## rhombohedral LaAlO3 (space group R-3c), Sn on Al's site, in its lowest form at each charge
HSE results
remark: rough, as the host's stress is far from linear; it may have changed its form; not checked against measurements
change in defect formation energy at -2% biaxial strain in the (001) plane for charge state +1, with the Fermi level at the VBM: 553 meV